Calculated properties

We ran PET-OMat-S (machine-learned potential) on Ag2Au7Cu in Pm (remark: doubtful: the cell and its end members may not have kept one structure) and found that its ΔE_mix vs. P2/m Ag9Cu and P2/m Au9Cu is -38.66 meV per atom.